Compound, Symmetry, Theory, Remark, Energy of mixing from YCdAl and YCdGa in the P63/mmc structure [meV/atom]
Y2Cd2AlGa, "Amm2, No. 38", BEEF-vdW, doubtful: it includes the strain energy of another functional's geometry, 0.319